First-principles data

Q: What does r2SCAN+rVV10 give for an isolated Mn adatom on monolayer WSe2 under 1.5% biaxial tensile strain (remark: this method missed its lab check on metal adatoms)?
A: The E_b of the adatom relative to the free atom (negative = bound) is -0.587 eV.